Computed values

[PBEsol] gold tin antimonide Au3Sn2Sb, (110) film, film thickness ~13 Å, plane indexed on the ordered lattice, Ge replacing the outermost Sn atoms: work function Φ = 4.68 eV
[HSE06] Sc-Mn-Pt compound ScMnPt2 [I4/mmm]: theoretical energy gap = 0.00 eV
[r2SCAN] α-lithia, point defect Cd_Li, 3.85% Cd-doped: total spin moment ms of the cell = 1 Bohr magnetons, maximum local spin moment = 0.154 Bohr magnetons
[PBEsol] Co2N (dicobalt nitride) [P-31m], (11-20) surface plane, 6.9-Å-thick slab (remark: doubtful): nearest-neighbor distance averaged over all atoms = 1.820 angstrom, extent of the slab's atomic coordinates along the surface normal = 5.734 angstrom, shortest interatomic distance = 1.772 angstrom
[HSE06] Ti-Pd-Ir compound Ti11PdIr4 [Immm], near configuration (remark: doubtful: it includes the strain energy of another functional's geometry): pair interaction energy E_int (negative values indicate attraction) = 0.985 eV
[HSE06] calcium tantalum nitride Ca3TaN3 [Cmcm], (001) surface plane, 7.6-Å-thick slab: ionisation energy = 3.30 eV
[HISS] lithium barium tantalum oxide LiBa4Ta3O12 [Im-3m], point defect V_Ta[0], 40 atoms per supercell (remark: doubtful): theoretical largest eigenvalue gap in the neighborhood of the Fermi level = 2.644 eV
[r²SCAN+D3(BJ)-ATM] cadmium platinum rhodium oxide CdPtRh2O6 [Cmmm], point defect Pt_Rh[0], 30-atom host supercell, chemical potentials taken from the elemental phases: formation energy E_f = 0.51 eV
[PBEsol] CaIn2Bi2 [P63/mmc]: volume = 33.6 Å3/atom
[PBEsol] Co-Ag-Cu compound Co3Ag2Cu2 [R3m], (11-20) surface plane, 3.9-Å-thick slab: theoretical energy gap = 0.00 eV
[HISS] Mo-W-Al compound Mo2W3Al [Cm]: volume = 15.4 Å3/atom
[PET-OMat-S (machine-learned potential)] Ba2GeAs2 [P2_1/c], point defect Sb_Ge, sublattice concentration 1/8: ΔE_sub = 0.28 eV
[HSE06] Sr2AlGeAs(100) surface [P2_1/m], 14.6-Å-thick slab: electron affinity χ = 2.82 eV
[PBEsol+DMFT] lithium magnesium manganese fluoride Li2MgMnF6 [R3], point defect Mn_Mg[0], 40 atoms per supercell: largest persistent d-electron local moment in the paramagnet = 4.917 Bohr magnetons, max. d-shell μ_inst = 4.925 Bohr magnetons
[PET-MAD-S 1.6 (machine-learned potential)] CsCNSe(010) surface [Pnma], 15.9-Å-thick slab: surface energy γ = 0.12 J m-2
[AM05] LaRhAsO [P4/nmm], (100) surface, 4.1 Å film (remark: doubtful: it includes the strain energy of another functional's geometry): surface energy γ = 1.09 J m-2
[PBEsol+DMFT] TaTe4 [P4/mcc], V substituting for Ta, 1 in 8: largest persistent d-electron local moment in the paramagnet = 1.704 Bohr magnetons, max. d-shell μ_inst = 2.348 Bohr magnetons
[r²SCAN+D3(BJ)] Mg4Cd4S4Te3Se [I4/mmm]: density of electronic states g(E) within roughly 0.4 eV on either side of the Fermi level = 0.102 states/eV per atom
[PBEsol] Y5Rh2Au [Fmmm], neutral Rh vacancy, 32-atom cell: density of electronic states g(E) within roughly 0.4 eV on either side of the Fermi level = 0.972 states/eV per atom
[BEEF-vdW] Zr2Si (dizirconium silicide) [I4/mcm], point defect Cr_Si, sublattice concentration 1/8 (remark: doubtful: it includes the strain energy of another functional's geometry): ΔE_sub = 3.32 eV
[PBEsol] Rh3In [I4/mmm], (100) surface, 7.9 Å film: work function Φ = 4.88 eV
[LDA] ordered InGa0.5Al0.5O3 [P1], point defect V_O[0] (next to 2 Al and 1 In), 30-atom host supercell, chemical potentials taken from the elemental phases (remark: doubtful: it includes the strain energy of another functional's geometry): formation energy E_f = 3.91 eV
[HSE06] PdAuSb2, (10-10) film, about 15 Å thick, with As for the outermost Sb: theoretical energy gap = 0.00 eV
[r²SCAN+D3(BJ)] NbW3S7Se [Cm], sheet, 1-layer slab: nearest-neighbor distance averaged over all atoms = 2.419 angstrom, thickness between the outermost atoms = 3.305 angstrom, a = 3.238 angstrom, lattice parameter b = 11.22 angstrom
[HSE06] CaTl2I4 [C2/m], (100) surface, 6.5 Å film: ionisation energy = 6.26 eV
[r²SCAN+D3(BJ)] SbSeCl [P3m1], sheet, 3-layer (remark: doubtful): ionisation energy = 4.40 eV
[r2SCAN] Mn2Ge [P63/mmc], Pt substituting for Mn (11-fold site), 1 in 24: a = 4.272 angstrom, lattice constant c = 5.330 angstrom, average bond length at the dopant site (11 nearest neighbors) = 2.717 angstrom, relative variation of the volume per atom = 1.978 %
[SevenNet-l3i5 (machine-learned potential)] ZrTiAs2Te2 [Imm2], (100) surface, 3.6 Å film: surface energy γ = 0.67 J m-2
[LDA] Ti-Ga compound Ti3Ga [Pm-3m], (111) surface plane, 13.7-Å-thick slab: density of electronic states g(E) within roughly 0.2 eV on either side of the Fermi level = 1.371 states/eV per atom
[PET-OMat-S (machine-learned potential)] Ag5Cu4 [P31m]: Hill shear modulus = 24.12 GPa, isotropic Young's modulus in the Voigt–Reuss–Hill (VRH) scheme = 67.20 GPa, C11 = 146.7 GPa, C12 = 86.76 GPa, C13 = 78.77 GPa, C33 = 158.4 GPa
[r²SCAN+D3(BJ)] Mg-Sc-Zn compound Mg2ScZn [I4/mmm], (100) surface plane, 4.5-Å-thick slab: density of electronic states g(E) within roughly 0.2 eV on either side of the Fermi level = 0.579 states/eV per atom
[PBEsol] strontium gallium germanide Sr2Ga2Ge [C2/m]: Debye temperature derived from elastic moduli = 274.5 K